substrate-free HfO2 film 5 cation layers thick, cut parallel to the (101) plane of the tetragonal P42/nmc crystal, Miller indices referred to a 3.6 × 3.6 × 5.2 Å cell, clean surface by r2SCAN+rVV10 (remark: the same calculation in HSE06 missed its lab check; it may have no barrier to the lower form; only metastable; the k-mesh can miss a band edge) => ionisation energy I from bulk E_v (mean of top and bottom faces) 7.68 eV
free-standing rutile (P42/mnm) SnO2(001) slab with 8 cation layers, clean slab by r2SCAN+rVV10 (remark: not checked against measurements; the k-mesh can miss a band edge) => mean ionization potential (IP) of the top and bottom surfaces 6.71 eV, mean of the top- and bottom-surface EAs 5.53 eV, computed E_gap (counting any surface states) 1.18 eV
a free-standing (100) film of 7 cation layers cut from rock salt (Fm-3m) MgO, 3×3 cell, bare by r2SCAN+rVV10 (remark: not checked against measurements; the k-mesh can miss a band edge) => mean ionization potential (IP) of the top and bottom surfaces 5.47 eV, mean of the top- and bottom-surface EAs 1.21 eV, computed E_gap (counting any surface states) 4.25 eV
polar o-phase (Pca21) ZrO2 (011) film with 8 layers of metal ions and vacuum on both sides, 1 adsorbed H2O per face in a 38 Å² cell, negative face given 1 H⁺ taken from the positive face, polar direction c by r2SCAN+rVV10 (remark: not checked against measurements; sensitive to the arrangement of H; the k-mesh can miss a band edge) => ionization potential E_vac − E_VBM at the positively polarized surface 6.91 eV, IE of the P⁻ face 6.79 eV, electron affinity of the positive polar surface 2.88 eV, electron affinity of the negative polar surface 2.76 eV, computed E_gap (counting any surface states) 4.03 eV
free-standing rutile (P42/mnm) TiO2(110) slab with 4 cation layers, 2×1 supercell, 2 × (O adsorbed as peroxide) per 38 Å² cell on each surface by HSE06 on r2SCAN+rVV10 geometries (remark: not checked against measurements; the k-mesh can miss a band edge) => mean ionization potential (IP) of the top and bottom surfaces 8.82 eV, mean of the top- and bottom-surface EAs 5.10 eV, computed E_gap (counting any surface states) 3.72 eV
substrate-free Hf0.5Zr0.5O2 film 6 cation layers thick, cut parallel to the (101) plane of the tetragonal P42/nmc crystal, indexed on a 3.6 × 3.6 × 5.2 Å cell, Hf and Zr in alternate planes, bare, doped with 1 Sr for Hf and 1 O vacancy per 45 Å² cell, dopants in the second cation layer by one-shot HSE06 on r2SCAN+rVV10 orbitals and geometries (remark: not checked against measurements; the doped film is only metastable; the k-mesh can miss a band edge) => dopant-side surface ionization potential 6.93 eV, ionisation potential of the surface furthest from the dopants 7.89 eV, EA (surface nearest the dopants) 1.53 eV, E_EA at the face opposite the dopant side 2.49 eV, computed E_gap (counting any surface states) 5.40 eV
a free-standing (110) film of 6 cation layers cut from tetragonal (P42/nmc) Hf0.5Zr0.5O2, indexed on a 3.6 × 3.6 × 5.2 Å cell, Hf and Zr in alternate planes, 2×1 cell, bare, held to its symmetry by one-shot HSE06 on r2SCAN+rVV10 orbitals and geometries (remark: not checked against measurements; keeps its phase only while its symmetry is held; the k-mesh can miss a band edge) => mean ionization potential (IP) of the top and bottom surfaces 8.21 eV, mean of the top- and bottom-surface EAs 3.18 eV, computed E_gap (counting any surface states) 5.02 eV
(11-20) slab in vacuum with 10 cation layers cleaved from bulk wurtzite AlN (space group P6_3mc), H2O adsorbed on both faces, 4 per 27 Å² on each by r2SCAN+rVV10 (remark: the same calculation in HSE06 missed its lab check; some molecules are loosely bound and turn easily; sensitive to the arrangement of H; the k-mesh can miss a band edge) => ionisation energy I from bulk E_v (mean of top and bottom faces) 7.14 eV